Simulation summary

α-cristobalite SiO2(101) with 4.9 single silanols per nm², Bi atom (in C6H18BiClSbSi2; bonded to Cl and Sb, and to O of the surface) of the adsorbed product of the step O-BiCl2* + Sb(SiMe3)3 → O-BiCl(Sb(SiMe3)2)* + SiMe3Cl (earlier: BiCl3 binds at O-H and loses Cl as HCl), coverage 0.61 per nm²
functional: r2SCAN+rVV10
remark: the product may have lower forms
bond length Bi-Cl: 2.56 Å
bond length Bi-Sb: 2.92 Å
bond length Bi-O (to the surface): 2.07 Å
height above the adsorbate-free surface's top heavy atom: 1.2 Å